First-principles data

| crystal | system | method | remark | result |
|---|---|---|---|---|
| gaseous OsMe4⁺ | doublet, cation of: tetramethylosmium | ωB97X-D3(BJ) | - | Os–C distance (center to ligand) 1.991 Å; minimum C-Os-C angle 108 degrees; maximum C-Os-C angle 110 degrees |
| the gas-phase dissociative electron attachment e⁻ + WFCl5 → WCl5 + F⁻ | - | ωB97M-V//ωB97X-D3(BJ) | not checked against measurements | 0 K thermochemical threshold energy 0.24 eV |
| α-cristobalite SiO2(101) with 4.9 single silanols per nm² | reaction O-HfBr3* + NH3 → O-HfBr2(NH2)* + HBr (co-reactant's ligand exchange; following O-H* + HfBr4 → O-HfBr3* + HBr; the grafted Hf is bonded to one O and one OH of the surface), 1.63 nm² cell | r²SCAN+rVV10 | - | length of the newly formed Hf-N bond in the product 2.06 Å; length of the newly formed H-O bond in the product 0.98 Å |
| dissociation AlH(Me-amd)* → AlH* + Me-amd* on the Ir(111) surface | Me-amd: N,N'-dimethylacetamidinate | rev-vdW-DF2 | this method puts whole depositions too far uphill; a bond is so stretched that an adsorbate may be little more than its pieces | energy change of the surface reaction, each species adsorbed on its own 0.52 eV |